First-principles data

[Cd(H2O2)(OH)2(H2O)3](aq), octahedral, singlet, ligand bound by 1 OH, protonated at O and coordinated O; ligand, in any protonation state: peroxide by B3LYP-D4/C-PCM with 12 explicit outer waters (remark: a species often fell apart among outer waters) → mean bond length from Cd to the ligand's OH 2.682 Å, average cadmium–hydroxide bond distance 2.216 Å, mean Cd–O(water) bond distance 2.389 Å, number of solute–H···OH₂ hydrogen bonds to the outer waters 8, total number of HBs accepted from the outer solvating waters 5